Q: What does HSE06+D3(BJ) give for BiSbSe3 (space group Pmn21, orthorhombic)?
A: The calculated energy band gap is 1.24 eV.

Q: What does MGGAC give for KHg4Bi3 (space group P4/mmm, tetragonal)?
A: The electronic density of states near the Fermi level (within about 0.4 eV) is 0.337 states/eV per atom.

Q: What does r²SCAN+D3(BJ) give for a neutral I-site vacancy (site 1 of 2) in AgI (space group P63mc, hexagonal) (32-atom host supercell) (remark: doubtful: the moment doesn't fit the electron count, so bands are partly filled on this k-mesh)?
A: The total magnetic moment per cell is 0.778 μ_B and the highest spin magnetic moment among all atomic sites is 0.084 μ_B.

Q: What does LDA give for Si replacing Ga in ZrCu2Ga (space group Fm-3m, cubic) (substitution level 1/8) (remark: doubtful: it includes the strain energy of another functional's geometry)?
A: The substitution energy is 0.36 eV.